Simulation summary

formula	symmetry	case	functional	result
MgSc₂CSb	P2/m, no. 10	-	HSE	density of states within about 0.4 eV of the Fermi level 0.324 states/eV per atom
SrAu₂In	R3̄m, no. 166	In-site Sn (SnIn), 1 of 8 replaced	GGA-PBEsol	density of states within about 0.4 eV of the Fermi level 0.458 states/eV per atom
Sr₂Ir₂GaSi	P4mm, no. 99	-	HSE	density of states within about 0.4 eV of the Fermi level 0.403 states/eV per atom
NbMoS₄	-	ultrathin sheet, +4% in-plane biaxial strain	GGA-PBEsol	density of states within about 0.4 eV of the Fermi level 0.508 states/eV per atom
BaRh₂Zn	R3̄m, no. 166	-	r²SCAN+SOC	density of states within about 0.4 eV of the Fermi level 0.681 states/eV per atom
Zr₂Ta₂AlC₃	P3m1, no. 156	neutral antisite Al on the Ta sublattice (AlTa) (site 4 of 4), 48-atom simulation cell	r²SCAN+SOC	density of states within about 0.4 eV of the Fermi level 0.348 states/eV per atom
Sc₇RuN₈	Fmmm, no. 69	closely spaced dopants	TASK	density of states within about 0.4 eV of the Fermi level 0.160 states/eV per atom; spin polarisation near the Fermi level -55.47 %; net spin moment of the cell 1.993 μB; largest spin moment on one atom 0.784 μB
SnCo₃Ge₂	P6/mmm, no. 191	Sn-site In (InSn), 1 of 6 replaced	GGA-PBEsol	density of states within about 0.4 eV of the Fermi level 0.632 states/eV per atom
Sr₂MgRh₄As₃	C222, no. 21	-	rev-vdW-DF2	density of states within about 0.4 eV of the Fermi level 0.561 states/eV per atom
Sr₂PtNSb	P4/mmm, no. 123	-	LDA	density of states within about 0.4 eV of the Fermi level 0.316 states/eV per atom
Ru₅CuAl₆	C2/m, no. 12	Al-site Si (SiAl) (next to 6 Al, 2 Cu and 6 Ru), 1 of 12 replaced	r²SCAN+SOC	density of states within about 0.4 eV of the Fermi level 0.389 states/eV per atom
CaPtSn	P31m, no. 157	-	r²SCAN+SOC	density of states within about 0.4 eV of the Fermi level 0.434 states/eV per atom
TiRuAl₅	P4/mmm, no. 123	Ru-site Au (AuRu), 1 of 4 replaced	GGA-PBEsol	density of states within about 0.4 eV of the Fermi level 0.440 states/eV per atom
NbRh	Pmma	Cd substituting for Rh (site 1 of 2), 1 in 12	v2-sregTM	density of states within about 0.4 eV of the Fermi level 0.872 states/eV per atom
Ba₅Sr₂Ca₅	C2/m, no. 12	-	r²SCAN+SOC	density of states within about 0.4 eV of the Fermi level 1.397 states/eV per atom
Co₂AlSi₂	P3̄m1, no. 164	Al-site Li (LiAl), 1 of 6 replaced	r²SCAN+rVV10	density of states within about 0.4 eV of the Fermi level 0.400 states/eV per atom